formula  space group  theory  high-frequency dielectric constant ε_∞ (r2SCAN)  lab value
Na₂SiS₃  #36  r²SCAN  3.52  -
Sr₂GaSbO₆  #148  r²SCAN  3.97  -
NaIOF₂  #36  r²SCAN  2.94  -
KBaNbO₄  #8  r²SCAN  4.10  -
Al₂Se₃  #9  r²SCAN  5.33  -
ilmenite CdSnO3  R-3  r²SCAN  4.30  -
NaAlSeS  C2/c  r²SCAN  4.14  -
KMg2Zn2P3  R-3m  r²SCAN  8.49  -
BiGaO₃  #7  r²SCAN  5.04  -
beta-Na₂S₂  -  r²SCAN  3.73  -
Li₂BaSnS₄  #121  r²SCAN  4.57  -
xenotime YPO₄  #141  r²SCAN  3.12  -
TlF  Pmmn  r²SCAN  4.32  -
Cs₂NaGaSb₂  #72  r²SCAN  7.28  -
MgInGaSe₄  #82  r²SCAN  6.08  -
TlIn₃I₄  #6  r²SCAN  8.23  -
ordered Cd₀.₅Zn₀.₅O  #122  r²SCAN  6.36  -
Rb₂MgSiO₄  #36  r²SCAN  2.50  -
K3Nb(O2)4  I-42m  r²SCAN  2.71  -
Y₂Se₂S  #63  r²SCAN  7.39  -
HgSiO₃  #148  r²SCAN  5.45  -
Ba2MgCdTe4  Pmc21  r²SCAN  6.24  -
Li₂Pb₂Te₃  #166  r²SCAN  11.53  -
RbCN  #59  r²SCAN  2.05  -
MgIn₂Se₄  #74  r²SCAN  8.08  -
WZ GaAs  -  r²SCAN  10.93  GaAs (F-43m): electronic permittivity 10.88 (300 K, derived from static permittivity and phonon energies by Lyddane-Sachs-Teller relation)
Ba₃ZnO₄  #160  r²SCAN  3.76  -
YGeSbO₆  #149  r²SCAN  3.64  -
Tl4SeCl2  I-42d  r²SCAN  7.25  -
Na5NbO5  C2/c  r²SCAN  2.85  -
SrPb₂F₆  #71  r²SCAN  2.82  -
BaPb4S5  I4/m  r²SCAN  10.72  -